DFT results

KSn2Br5 (space group I4/mcm, No. 140) by HSE06 => theoretical minimum direct band gap 3.15 eV, theoretical band gap with SOC 2.91 eV, theoretical direct band gap with SOC 3.08 eV
Ba3EuI8 (space group I4/mmm, No. 139) by HSE06 => theoretical minimum direct band gap 3.50 eV, theoretical band gap with SOC 3.19 eV
FeCm2SbO7 (space group Imma, No. 74) by HSE06 => theoretical minimum direct band gap 3.40 eV, theoretical band gap with SOC 2.90 eV
Gd2(C3H2O6)3·6H2O (space group R32, No. 155) by HSE06 => theoretical minimum direct band gap 5.85 eV